crystal	space group	method	remark	ΔE_mix vs. P4/mmm Cs2RhBr5 and P4/mmm Cs2IrBr5 [meV atom⁻¹]
RhIrCs4Br10	I4/mmm	DFT-r2SCAN	doubtful: it includes the strain energy of another functional's geometry	-3.711